Computed values

r2SCAN meta-GGA run on Ga3AlSr6As8 [P1] finished: energy of formation = -1.09 eV/atom
HSE06+D3(BJ) run on Sn2VS2Se4 [Cm] (remark: doubtful: it includes the strain energy of another functional's geometry) finished: energy of formation = -0.52 eV/atom
DFT (PBEsol) run on BaGa5 [P6/mmm] finished: energy of formation = -0.31 eV/atom
DFT (PBEsol) run on Ga3InK4S8 [P1] finished: energy of formation = -0.99 eV/atom
HSE06 hybrid DFT run on Cu4MnSc5 [P4/mmm] (remark: doubtful: it includes the strain energy of another functional's geometry) finished: energy of formation = -0.14 eV/atom
HSE06 hybrid DFT run on SnNb2O6 [C2/m] finished: energy of formation = -2.44 eV/atom
LAK run on Sr2Si3 [Cmcm] (remark: doubtful: it includes the strain energy of another functional's geometry) finished: energy of formation = -0.34 eV/atom
r2SCAN meta-GGA run on BiSrBS4 [C2/m] finished: energy of formation = -1.07 eV/atom
DFT (PBEsol) run on CaCu4As2 [P42/mnm] finished: energy of formation = -0.38 eV/atom
SevenNet-0 (machine-learned potential) run on La2NiSb [Pnma] finished: energy of formation = -0.82 eV/atom
MACE-MPA-0 (machine-learned potential) run on SrY2O4 [Fd-3m] finished: energy of formation = -3.47 eV/atom
DFT-LDA run on SnNiSb [R-3m] (remark: doubtful: it includes the strain energy of another functional's geometry) finished: energy of formation = 0.02 eV/atom
rVV10 run on Ti2ZrHf3Ge3 [Amm2] (remark: doubtful: it includes the strain energy of another functional's geometry) finished: energy of formation = -0.58 eV/atom
HSE06 hybrid DFT run on GaSrP [Pnma] (remark: doubtful: it includes the strain energy of another functional's geometry) finished: energy of formation = -0.88 eV/atom
DFT (PBEsol) run on Sn2SrBaF12 [R-3m] finished: energy of formation = -3.07 eV/atom
MACE-MPA-0 (machine-learned potential) run on Mo2Y2Ge2C [C2/m] finished: energy of formation = -0.58 eV/atom
DFT (PBEsol) run on ScY3Te8 [C2] finished: energy of formation = -1.16 eV/atom
rVV10 run on Sn4GeS4Se6 [Cm] finished: energy of formation = -0.32 eV/atom
r2SCAN meta-GGA run on AlAuNb4C2 [P-6m2] finished: energy of formation = -0.57 eV/atom
DFT (PBEsol) run on Ca2MnBiO6 [C2/m] finished: energy of formation = -2.10 eV/atom
MACE-MPA-0 (machine-learned potential) run on Ru2PtGa3 [Cmmm] finished: energy of formation = -0.46 eV/atom
DFT-LDA run on Mo2MgCaO8 [P422] (remark: doubtful: it includes the strain energy of another functional's geometry) finished: energy of formation = -2.69 eV/atom
DFT-LDA run on Al2Ga3As4Sb [Cm] (remark: doubtful: it includes the strain energy of another functional's geometry) finished: energy of formation = -0.33 eV/atom
r²SCAN+rVV10 run on InGa4Te7 [Pmn21] finished: energy of formation = -0.31 eV/atom
HSE06 hybrid DFT run on RuSc2GeSi [C2/m] (remark: doubtful: it includes the strain energy of another functional's geometry) finished: energy of formation = -1.02 eV/atom
WC run on LaNiBN [P4/nmm] (remark: doubtful: it includes the strain energy of another functional's geometry) finished: energy of formation = -1.14 eV/atom
MACE-MPA-0 (machine-learned potential) run on IrRu5Ti6 [Immm] finished: energy of formation = -0.78 eV/atom
SevenNet-0+D3(BJ) (machine-learned potential) run on Hf2ZrSe5S [Cm] finished: energy of formation = -1.41 eV/atom
r²SCAN+SOC run on Li3YAs2 [P-3m1] finished: energy of formation = -1.17 eV/atom
PET-MAD-S 1.6 (machine-learned potential) run on Cs2PbSn2Te4 [C2/m] finished: energy of formation = -0.74 eV/atom
r2SCAN meta-GGA run on Gd2B3C2 [Cmmm] finished: energy of formation = -0.58 eV/atom
r²SCAN+D3(BJ)-ATM run on Nb3TaZr2N2 [Imma] finished: energy of formation = -0.96 eV/atom